α-quartz silica [No. 154], Re(Si), N↑ − N↓ equivalent to 1 μB at q = 0 and 2 μB at q = -1, higher-lying local minimum at q = -1
functional: HSE06
remark: from an extrapolated curve; such barriers missed their lab check, and real ones can be far lower
classical electron-capture energy barrier from the crossing of the configuration-coordinate curves, initial charge 0: 0.04 eV

H–Ge(100)(2×1) with one Ge–H bond per dimer atom, band of the skeletal bend at N bonded to two C and Hf (mixed with the skeletal bend at Hf bonded to Ge and three N; torsion of CH3 bonded to N; one mode per cell) at the reacting site after the step Ge-H* + Hf(NMe2)4 → Ge-Hf(NMe2)3* + HNMe2, 1.3 nm² per periodic cell
functional: PBEsol
remark: the product may have lower forms
harmonic normal-mode frequency: 287 1/cm

monatomic Cl adsorbate on a slab of Co(0001) with H filling every fcc hollow, adsorbate density 1.19 nm^-2
functional: rev-vdW-DF2
remark: not checked against measurements
adsorbate binding energy E_b (more negative = stronger binding): -2.42 eV
adsorption energy per half Cl2 molecule consumed, free Cl2 as reference: -1.01 eV

bare Mo(110), reaction HfCl4 → HfCl4* (between the inhibitors) at a full inhibitor layer of trimethoxy(propyl)silane (bound by Si(nPr)(OMe)3 → SiC5H13O2* + CH2O* + ½ H2; 2.0 per nm²), 1.54 nm² cell, gas at 10 Pa
functional: transition-state theory on rev-vdW-DF2//r²SCAN+rVV10
remark: not checked against measurements; from a constrained structure, not a true saddle; the inhibitors move aside, over an unknown barrier; the top may be a constrained point on the way into the layer; with estimated vibrations
log10 of the net rate per site in s⁻¹ at 150 °C, ignoring competing reactions: -3.7
log10 of the net rate per site in s⁻¹ at 250 °C, ignoring competing reactions: -3.1
log10 of the net rate per site in s⁻¹ at 350 °C, ignoring competing reactions: -2.7

InGaZnO4 (amorphous, quench rate = 270 K/ps), O atom (bonded to 1 In and 2 Ga; 3.11 Å from the defect) at interstitial H (charge -1; as a hydroxyl; nearest metals Ga at 2.5 Å, Ga at 2.6 Å, Zn at 2.6 Å, In at 2.7 Å and Ga at 2.8 Å)
functional: r2SCAN
remark: not checked against measurements; a learned potential made the glass; it may ionize in a larger cell; metals trap two of the electrons, and in HSE06 such forms are almost never as stable as charge +1; includes a lasting rearrangement of the glass; without the cell's charged background, about 0.2 eV higher per unit of positive charge; with the core hole its sign may differ
O 1s BE shift (initial state only) vs. mean O BE of the defect-free film: 0.20 eV
initial-state ΔBE(O 1s) vs. the same atom without the defect: -0.08 eV

ZrAl3-type TlPd3 [No. 139], at the r2SCAN equilibrium geometry
functional: LAK
ρλ along the a axis at constant λ: 35.0 ×10⁻¹⁶ Ω m²
product of bulk resistivity and electron mean free path for current along c, with constant mean free path: 36.9 ×10⁻¹⁶ Ω m²
ρ_0λ from the directionally averaged conductivity in the constant-mean-free-path approximation: 35.6 ×10⁻¹⁶ Ω m²

amorphous oxide with a metal composition of In:Ga:Zn = 3:1:1, O atom (neighbours Zn at 1.96 Å (which has 4 O), Zn at 2.06 Å (4 O), In at 2.10 Å (6 O), In at 2.21 Å (7 O); H at 2.28 Å; 2.28 Å from the defect) at interstitial H (charge 0; as H on metal; nearest metals Zn at 1.7 Å, Zn at 2.0 Å, In at 2.9 Å, In at 3.0 Å and In at 3.2 Å)
functional: HSE06 on r²SCAN geometries
remark: a learned potential made the glass; the structure isn't a minimum in HSE06; this form is never the stable one in HSE06
s-channel spin population in the atom's projector augmented-wave sphere: 0.004 electrons
p-projected spin density integrated over the atomic PAW sphere: 0.069 electrons

CH2C(C)CH adsorbed on the Ru(0001) surface
functional: optB88-vdW//rev-vdW-DF2
remark: the same calculation in rev-vdW-DF2 missed its lab check
formation energy with CH4(g) and H2(g) as reference states: 4.07 eV

the fcc Rh(111) / 3 atomic planes of N-terminated rock-salt TiN(111) / fcc Rh(111) junction, listed from the bottom up, matched at 9:7:9 surface cells, strained by up to 1.2%, each crystal's close-packed rows turned from the last one's by 19° then 19°, the two leads aligned
functional: r2SCAN
remark: this method missed its lab check; an idealized interface; it has moments that may be an artifact
thermodynamic work of adhesion, upper rhodium on TiN: 2.79 J m⁻²

amorphous HfO2 with 6.7 OH per nm², reaction O-H* + MoCl5 → O-MoCl4* + HCl at a full inhibitor layer of bis(dimethylamino)dimethylsilane (bound by SiMe2(NMe2)2 + H* → SiC4H12N* + C2H7N; 1.7 per nm²), less one molecule per cell,, 1.19 nm² cell
functional: r²SCAN+rVV10
remark: an unconfirmed saddle; one patch of a glass that a learned potential made
net Bader charge of the reacting Mo atom at the TS: 2.21 e

the gas-phase silylation RhCp(CO)2 + SiH4 → Rh(SiH3)(CO)2 + CpH
functional: transition-state theory with Eckart tunneling on ωB97M-V//ωB97X-D3(BJ)
remark: not checked against measurements; a lower saddle may exist
common logarithm of the high-pressure limiting rate coefficient in cm³ molecule⁻¹ s⁻¹ at 100 °C: -32.8
common logarithm of the high-pressure limiting rate coefficient in cm³ molecule⁻¹ s⁻¹ at 200 °C: -28.7
common logarithm of the high-pressure limiting rate coefficient in cm³ molecule⁻¹ s⁻¹ at 300 °C: -26.0
common logarithm of the high-pressure limiting rate coefficient in cm³ molecule⁻¹ s⁻¹ at 400 °C: -24.0

bare Si(001)-2×1, band of the rock of GeH3 bonded to Ge (2 modes per cell) at the reacting site after the step GeH4(g) → GeH3* + H* (at neighbouring atoms of two dimers in one row (bare Si and bare Ge)), 2.4 nm² per periodic cell
functional: rev-vdW-DF2
remark: the product may have lower forms
harmonic freq. (intensity-weighted avg.): 440 1/cm

gas-phase reaction Mo(NtBu)2(StBu)2 + H2 → Mo(NtBu)2H(StBu) + tBuSH
functional: transition-state theory on r²SCAN-D4//PBE0-D3(BJ)
remark: not checked against measurements
log10 of the pseudo-first-order rate constant in s⁻¹ at 100 Pa of co-reactant and 200 °C: -9.7
log10 of the pseudo-first-order rate constant in s⁻¹ at 100 Pa of co-reactant and 300 °C: -7.3
log10 of the pseudo-first-order rate constant in s⁻¹ at 100 Pa of co-reactant and 400 °C: -5.6

β-Si3N4(0001) carrying NH2 at 6.0 per nm² and NH at 6.0 per nm², with 2.0 NH2 per nm² converted to Br, reaction NH2(surface) + 1/2 Br2(g) → Br(surface) + 1/2 N2(g) + H2(g), 1.50 nm² slab cell
functional: RPBE//r²SCAN+rVV10
remark: not checked against measurements
ΔE_r averaged over coverage from 0 to this value: -0.09 eV

the gas-phase reaction WOCl → WCl + O
functional: ωB97M-V//PBE0-D3(BJ)
remark: not checked against measurements
reaction enthalpy Δ_rH at T = 298 K: 712.8 kJ/mol